{"compound": "Pd7Tl intermetallic", "space_group": "Fm-3m", "system": "using the Pd7Al cell parameters", "method": "r2SCAN+D3(BJ)", "density of states within about 0.2 eV of the Fermi level [states/eV per atom]": 1.219}
{"compound": "Ti2AlN", "space_group": "P63/mmc", "method": "r2SCAN", "density of states within about 0.2 eV of the Fermi level [states/eV per atom]": 0.452}
{"compound": "Ir8Ni intermetallic", "space_group": "I4/mmm", "method": "r2SCAN", "density of states within about 0.2 eV of the Fermi level [states/eV per atom]": 1.044}
{"compound": "YGa3 intermetallic", "space_group": "Pm-3m", "system": "-1% biaxial strain parallel to (001)", "method": "PBEsol", "density of states within about 0.2 eV of the Fermi level [states/eV per atom]": 0.403, "mean Fermi velocity [10⁵ m/s]": 7.525, "energy relative to the unstrained cell [meV/atom]": 2.402, "mean in-plane stress, positive in tension [GPa]": -1.812}
{"compound": "CaLiGe (calcium lithium germanide)", "space_group": "P63/mmc", "method": "BEEF-vdW", "remark": "doubtful", "density of states within about 0.2 eV of the Fermi level [states/eV per atom]": 0.556}
{"compound": "Ru3PtNiAl5 intermetallic", "space_group": "P4mm", "system": "[001]–[100] shear strain: +4.5%", "method": "PBEsol", "density of states within about 0.2 eV of the Fermi level [states/eV per atom]": 0.431, "energy relative to the unstrained cell [meV/atom]": 9.317, "shear stress [GPa]": 5.080}
{"compound": "Fe2Mn", "space_group": "Cmcm", "method": "PBEsol", "density of states within about 0.2 eV of the Fermi level [states/eV per atom]": 1.627, "shear modulus (Hill average) [GPa]": 171.6, "Young's modulus (Hill average) [GPa]": 436.4, "Poisson's ratio (Hill average)": 0.271, "longitudinal speed of sound in a polycrystal [km/s]": 7.707, "transverse speed of sound in a polycrystal [km/s]": 4.318}
{"compound": "Mn3AsCl2Br", "space_group": "Pm", "system": "-1% biaxial strain in the (010) plane", "method": "LDA", "density of states within about 0.2 eV of the Fermi level [states/eV per atom]": 0.742, "spin polarisation near the Fermi level [%]": -88.95, "largest spin moment on one atom [μB]": 4.460}
{"compound": "α′-Ag3In", "space_group": "Pm-3m", "method": "MS2", "density of states within about 0.2 eV of the Fermi level [states/eV per atom]": 0.299, "mean Fermi velocity [10⁵ m/s]": 12.20}
{"compound": "In4BAs4Sb", "space_group": "R3m", "method": "v2-sregTM", "density of states within about 0.2 eV of the Fermi level [states/eV per atom]": 0.064}
{"compound": "Sc2TiPd intermetallic", "space_group": "P4/mmm", "method": "MS0", "density of states within about 0.2 eV of the Fermi level [states/eV per atom]": 1.177, "mean Fermi velocity [10⁵ m/s]": 2.572}
{"compound": "TiSi (titanium silicide)", "space_group": "Cmmm", "system": "+1.5% [001] uniaxial strain, lateral dimensions fixed", "method": "GW (G0W0@PBE)", "density of states within about 0.2 eV of the Fermi level [states/eV per atom]": 0.528, "mean Fermi velocity [10⁵ m/s]": 4.709}